Computed values

We ran rev-vdW-DF2 on the band of the Si-O stretch of OH bonded to Si (mixed with the bend of OH bonded to Si; motion of the slab's own bonds; 9 modes per cell) at the reacting site before the step O-H* + Hf(OMe)4 → O-Hf(OMe)3* + MeOH on α-cristobalite SiO₂(101) surface with 4.9 single silanol groups per nm² (1.6 nm² per periodic cell) (remark: such values missed their lab check in r2SCAN+rVV10) and found that its intensity-weighted mean harmonic frequency is 900 cm^-1.

We ran hybrid DFT (HSE06) on a Ca dopant on a Hf site next to the O vacancy in m-hafnium(IV) oxide (O site in a shell of 3 Hf, mean radius 2.08 Å, charge states +2 and +1 with net moments of 0 μB and 1 μB respectively, the +1 state being metastable) (remark: one charge is never the lowest (negative U); the host also self-traps holes; such energies were too low in their lab check) and found that its vertical emission energy for radiative capture of a hole by the defect in charge state +1 is 2.72 eV and its E_opt (vertical), hole photoionization to the valence band from charge +2 is 5.04 eV.

We ran HSE06 on r2SCAN geometries on an O atom (bonded to 2 In and 2 Zn at 1.90 to 2.18 Å) in In-Ga-Zn oxide (amorphous, 5:1:3 metal atomic ratio) (quenched structure 6, no defects) (remark: such values missed their lab check; a learned potential made the glass) and found that its ¹⁷O quadrupole coupling C_Q (eQV_zz/h) is 1.23 MHz.

When an In atom (neighbours O at 2.06, 2.08, 2.29 and 2.35 Å; H at 1.75 Å; nearest metal Zn at 3.14 Å; 1.75 Å from the defect) at an O vacancy holding one H (charge -1; as H on metal; the missing O was bonded to 4 In; nearest metals In at 2.1 Å, In at 2.1 Å, In at 2.5 Å, In at 2.6 Å and In at 2.8 Å) in In-Ga-Zn oxide (amorphous, 3:1:1 metal atomic ratio) is calculated with LAK ΔSCF on r2SCAN geometries (remark: not checked against measurements; a learned potential made the glass; it may ionize in a larger cell; metals trap two of the electrons, and in HSE06 such forms are almost never as stable as charge +1; without the cell's charged background, about 0.2 eV higher per unit of positive charge), the E_B(In 3d) − ⟨E_B(In 3d, defect-free film)⟩ is -0.01 eV.

When the reaction 7/2 [Al(N(CH3)2)3]2(g) + [NiCl2]2(g) → Ni2Al3(s) + 4 Al(N(CH3)2)2Cl(g) + 13 CH3NCH2(g) + 13/2 H2(g) is calculated with rev-vdW-DF2 (remark: this method missed its lab check, putting depositions too far uphill), the E_elec(products) − E_elec(reactants) is 16.04 eV, the Δ_rG at 200 °C, p_i = 1 bar for every gas is -0.81 eV, the Δ_rG at 300 °C, p_i = 1 bar for every gas is -3.80 eV and the Δ_rG at 400 °C, p_i = 1 bar for every gas is -6.80 eV.

When a regular Si-O bond near the o-HfO₂(100)/a-SiO₂ interface (0.6 Å into the amorphous SiO2 from interface 1, total charge 0, reaction: among the atoms of Si-O + H2O, a step that breaks Hf-O, Hf-O and O-H and forms Hf-O and O-H) is calculated with r2SCAN+rVV10 + transition-state theory with a kT/h prefactor (remark: one path at one site in one model; a more direct path may be much lower; not checked against measurements), the log10 of the forward rate constant (s⁻¹) from the ZPE-corrected barrier at 125 °C is -9.5, the log10 of the forward rate constant (s⁻¹) from the ZPE-corrected barrier at 400 °C is -0.1, the log10 of the ZPE-corrected reverse rate constant in s⁻¹ at 125 °C is 9.3 and the log10 of the ZPE-corrected reverse rate constant in s⁻¹ at 400 °C is 11.0.

When the recoil ejection of ZnF from the surface of originally bare wurtzite ZnO(101̄0) on which O has been replaced by 2 F at 4.5 per nm² (Zn at z_top − 0.88 Å (z_top = highest atom), ZnF kicked as one unit along the outward normal with its shared ligands, bonded to the surface via 1 Zn-O, 4 Zn-F and 1 F-Zn, A = 1.34 nm², T = 0 K) is calculated with r2SCAN molecular dynamics (remark: not checked against measurements; may be off, as the trajectory didn't conserve energy well), the residual outward E_trans of escaped ZnF₂ (est., E_recoil = 7.219 eV) is 0.22 eV.

We ran rev-vdW-DF2 on the transition state of nitrogen in-diffusion at the aluminum-terminated Al₃Ti(110) surface (weakest-bound atom of a 5.7 atoms/nm² N adlayer (4 per supercell), between its preferred adsorption site and its preferred subsurface site in the top 2.15 Å, others still adsorbed) and found that its largest shift in a host atom's position caused by all nitrogen atoms in the cell is 0.71 Å and its E_strain of the host lattice (whole cell, due to all N atoms) is 2.54 eV.

We ran rev-vdW-DF2 on SiH3OCH(CH3)2 adsorbed on Si/Ti-terminated Ti5Si3(0001) (remark: the program warned about an electronic state) and found that its longest Si–H bond in the adsorbed species is 1.66 Å.

When a Ga atom (bonded to 4 O; 3.98 Å from the defect) at an O vacancy holding one H (charge +1; as H on metal; the missing O was bonded to 1 In, 1 Ga and 1 Zn; nearest metals Ga at 1.8 Å, In at 2.1 Å, Zn at 2.3 Å, Ga at 3.1 Å and In at 3.7 Å) in In-Ga-Zn oxide (amorphous, 3:2:1 metal atomic ratio) is calculated with LAK on r2SCAN geometries (remark: such values missed their lab check; a learned potential made the glass), the ⁷¹Ga QCC (C_Q) is -17.9 MHz.

We ran DD-PBE0 on HSE06 geometries on Os on Si's site in β-Si3N4 [P63/m] (charge +1, spin 1/2, about Cs symmetry, nucleus: Si with 4 N at 1.71 to 1.73 Å, 3.02 Å from the atom with the most spin, mean of 2 alike) (remark: the isotropic part lacks core polarization) and found that its Fermi-contact hyperfine coupling a for silicon-29 is 4.40 MHz and its axial component b of the ²⁹Si hyperfine tensor (A∥ = a + 2b) is -0.60 MHz.

When Mn on In's site in bixbyite In2O3 [Ia-3] (on the In site with 6 O neighbours at a mean 2.19 Å, net spin 3 μB at charge +1 and 4 μB at charge 0, in a metastable form at charge +1) is calculated with hybrid DFT (HSE06), the (+/0) level relative to the valence band maximum is 1.52 eV and the (+/0) level's depth below the conduction band minimum is 1.08 eV.

We ran optB88-vdW//rev-vdW-DF2 on Ni(iPr-amd)2 adsorbed on Al/Ni-terminated NiAl(110) precovered with 2.4 CH3 per nm² (1.64 nm² cell, iPr-amd: N,N'-diisopropylacetamidinate) (remark: the same calculation in rev-vdW-DF2 missed its lab check on clean surfaces; it binds differently on the clean surface) and found that its shift in adsorption energy vs. the clean surface (positive if weaker) is -0.36 eV.

We ran harmonic transition-state theory on optB88-vdW//rev-vdW-DF2 on the reaction (CH3)2NNH2* → N(CH3)2* + NH2* on Rh(111) precovered with 6.0 Cl per nm² (1.01 nm² cell) (remark: the same calculation in rev-vdW-DF2 missed its lab check on clean surfaces' barriers; the layer rearranges into a higher form than its reference, and a lower one may exist; may be too fast, as any rise to the separated fragments isn't counted) and found that its decadic logarithm of the forward rate coefficient in s⁻¹ at 200 °C is 7.3, its decadic logarithm of the forward rate coefficient in s⁻¹ at 300 °C is 8.5 and its decadic logarithm of the forward rate coefficient in s⁻¹ at 400 °C is 9.4.

We ran r2SCAN molecular dynamics on one impact of a neutral 50 eV Ar atom on Si(111):H (one H per top Si atom) after exchange of 5.2 H per nm² for F (along the normal, straight-in line passing 1.28 Å from F (z = +1.6 Å) and 1.25 Å from Si (z = −0.1 Å), z from the top, slab at 0 K) (remark: one trajectory, not a mean) and found that its final kinetic energy of the remaining atoms after 565 fs is 7.87 eV, its ΔPE at the last time step (565 fs) is 19.06 eV and its cumulative energy removed by heat-bath damping at the end of the run (t = 565 fs) is 23.06 eV.

When the reaction GaCl3(g) → GaCl2* + Cl* (dissociative adsorption; GaCl2 goes to the Ge rest atom and Cl to the Ge adatom) at an adatom and the nearest rest atom (bare Ge and bare Ge) on unpassivated Ge(111)-2×2 surface with germanium adatoms (in-plane supercell area 1.66 nm²) is calculated with transition-state theory on rev-vdW-DF2//r2SCAN+rVV10 (remark: r2SCAN+rVV10 missed its lab check on barriers), the log10 k (s⁻¹) for barrier crossing from the adsorbed state, 300 °C is 9.2, the log10 k (s⁻¹) for barrier crossing from the adsorbed state, 400 °C is 9.6 and the log10 k (s⁻¹) for barrier crossing from the adsorbed state, 500 °C is 10.0.

We ran hybrid DFT (HSE06) on a N dopant on an O site next to a N dopant on an O site in hafnium zirconate (HfZrO₄) [Pc] (polar orthorhombic phase, Hf and Zr in alternate (001) planes, charge +3, spin 1/2, on the O site with 2 Hf and 1 Zr at a mean 2.11 Å and the O site with 2 Hf and 2 Zr at a mean 2.19 Å, about C1 symmetry, nucleus: O with 2 Zr at 2.14 to 2.31 Å and 2 Hf at 2.19 Å, 4.39 Å from the atom with the most spin) and found that its ¹⁷O A_iso is -2.86 MHz, its electron–nuclear dipolar coupling constant T for ¹⁷O (A∥ = A_iso + 2T) is -1.20 MHz, its e²qQ/h for ¹⁷O is -0.67 MHz, its η_Q is 0.28, its integrated spin magnetization in the atom's Voronoi volume is 0.007 electrons and its p contribution to the site's PAW-sphere spin magnetisation is 0.005 electrons.

When the gas-phase dissociative ionization e⁻ + LaCl2(NHtBu) → LaCl(NHtBu) + Cl⁺ + 2 e⁻ is calculated with ωB97M-V//ωB97X-D3(BJ) (remark: not checked against measurements), the thermochemical threshold E_th(0 K) is 18.42 eV.

When Al(CH3CH(CH2)CH3)3 adsorbed on Al-terminated RuAl(100) precovered with 13.6 O per nm² (slab cell with a surface area of 1.61 nm²) is calculated with rev-vdW-DF2 (remark: this method missed its lab check on clean surfaces; the surface itself rearranges; the layer rearranges into a lower form than its reference; an adsorbed state may be short-lived; the search may have missed a lower arrangement of the layer; may include a further rebuilding of the surface), the ΔE_ads (negative for stable adsorption) is -1.56 eV.

When CH₃CH₂I on the (110) surface of molybdenum precovered with 3.6 PF₃ species per nm² (slab cell with a surface area of 1.12 nm²) is calculated with rev-vdW-DF2, the sum of net atomic Bader charges over the adsorbate is 0.04 e, the ΔΦ (after minus before adsorption) is -0.51 eV and the maximum harmonic vibrational wavenumber of the adsorbate is 3094 cm^-1.

We ran hybrid DFT (HSE06) on a Cr dopant on a Zr site in monoclinic zirconium(IV) oxide (q = -2, S = 2, approximate C1 symmetry) and found that its N↑ − N↓ summed over all Cr atoms is 3.71 electrons, its N↑ − N↓ summed over all O atoms is 0.23 electrons and its N↑ − N↓ summed over all Zr atoms is 0.05 electrons.

When a C atom (in C10H31N5Ta; bonded to 3 H and N; one of 10 alike) of reacted Ta(NMe2)5 (turned into C10H31N5Ta (with H from the slab, on O)) on hydroxylated anatase TiO₂(001) slab with 4.7 terminally bound OH per nm² of surface (adsorbate coverage of 0.78 per nm²) is calculated with PBEsol ΔSCF on r2SCAN+rVV10 geometries (remark: not checked against measurements; the real surface's full reconstruction is left out; other products may be lower), the C 1s binding energy shift with respect to C bonded to 3 H and N in gaseous pentakis(dimethylamido)tantalum is -0.04 eV.

When the reaction 1/2 S2(g) → S(surface) on Ru(101̄0) + 1.1 S/nm² (adsorbed on the bare surface) (0.92 nm² slab cell) is calculated with r2SCAN+rVV10 (remark: this method missed its lab check; r2SCAN+rVV10's magnetism here may be an artefact), the coverage-averaged reaction energy, 0 → this coverage is -3.77 eV.

When the transition state of the gas-phase protolysis HfI4 + CH3CH2OH → Hf(CH3CH2O)I3 + HI (singlet path) is calculated with ωB97X-D3(BJ), the imaginary frequency magnitude is 556 cm^-1 and the Hirshfeld partial charge summed over the first reactant's atoms is -0.01 e.

We ran r2SCAN+rVV10 on the reaction O-H* + P(NMe2)3 → O-P(NMe2)2* + HNMe2 (first ligand exchange) on hydroxylated α-Al2O3(0001), with 15.3 bridging OH per nm² (1.37 nm² cell) and found that its highest occupied orbital energy E_HOMO of the unreacted slab (vacuum level at zero) is -5.57 eV, its slab LUMO energy relative to vacuum before the reaction step is -0.60 eV, its change in the slab's outward dipole per supercell on going from the initial surface to the saddle point is 0.28 e Å and its Hirshfeld charge at the TS geometry of the O atom taking part in the reaction is -0.30 e.

When the aqueous cleavage of the Al-P bond of AlCl2(H2O)-PH2 (a cluster model of AlP) by HF (3 further explicit waters, etchant at 1 mol/L, a path on which the metal first binds the new group) is calculated with ωB97M-V/SMD//B3LYP-D4 (remark: this method missed its lab check; the change with temperature is unreliable; the metal has fewer neighbors than in many solids, so may react far more easily than its film; the metal may hold too few waters; ωB97M-V's barriers on metals are below measured ones), the Gibbs free energy barrier at 80 °C (largest rise from the reactants or any preceding minimum) is 58.3 kJ/mol and the log10 of the reaction rate per bond in 1/s from the Eyring equation at 80 °C with 1 M etchant is 4.2.

We ran r2SCAN + harmonic transition-state theory on Cl interstitial migration in trinickel silicide (Ni₃Si) [Pm3̄m] (exposed to HCl and H₂ at 1 bar each, extrapolated from infinite dilution, ignoring compound formation) (remark: not checked against measurements; the small cell strains the interstitial, raising its energy; the small cell strains the saddle, raising its energy; reaching this path from the most stable site may cost more) and found that its log₁₀ of the permeability Φ (atoms m⁻¹ s⁻¹) at 100 °C is -86.6, its log₁₀ of the permeability Φ (atoms m⁻¹ s⁻¹) at 400 °C is -40.3 and its log₁₀ of the permeability Φ (atoms m⁻¹ s⁻¹) at 800 °C is -18.8.

When the reaction WO2Cl2(g) + 8/3 BH3(g) → W(s) + 2/3 BCl3(g) + 2 BH2OH(g) + H2(g) is calculated with ωB97M(2) with measured sublimation enthalpies (remark: the same calculation in ωB97M-V missed its lab check), the heat of reaction at 298 K (ΔH) is -3.51 eV.

We ran r2SCAN+rVV10 on the polar Pca2₁ phase of Hf₀.₅Zr₀.₅O₂ with 3.12 cat.% Ba and compensating vacancies on 1.56% of O sites (+3% biaxially strained (001) film, disorder represented by a single Zr₁₆Hf₁₅BaO₆₃ SQS, concerted polarization flip via Pbcm as the oxygens pass between cations from one side of their plane to the other) (remark: this method missed its lab check; real films switch at far lower fields) and found that its ideal coercive field from the steepest point of the switching energy profile, forward is 15.3 MV/cm and its backward intrinsic coercive field (maximum-slope estimate from the switching path) is 15.3 MV/cm.

When a S dopant on a C site next to the Si vacancy in 4H-carborundum (4H, Q = 0, S = 1, h-site C plus h-site Si, pseudo-Cs) is calculated with r2SCAN on HSE06 geometries (remark: such values missed their lab check; not corrected for spin contamination), the spin-spin dipolar zero-field splitting parameter D is 2014 MHz and the magnitude of the zero-field splitting parameter E (spin-spin contribution only) is 257 MHz.

When Ag migration by the vacancy mechanism in HfC [Fm-3m] (on Hf's site, paired with a vacancy of Hf) is calculated with DFT (r2SCAN), the q_Bader(Ag) at the transition state is 0.12 e, the transition-state silver magnetic moment is 0 μB, the relaxation volume at the saddle point is 9.5 Å^3 and the shortest Ag–C separation in the transition-state geometry is 2.06 Å.

When the gas-phase ion-pair formation e⁻ + CoCp(OH2) → Co(OH2)⁺ + Cp⁻ + e⁻ is calculated with CCSD(T)//ωB97X-D3(BJ) (remark: not checked against measurements; some of this molecule's thresholds have a large triples correction), the thermochemical threshold E_th(0 K) is 8.22 eV.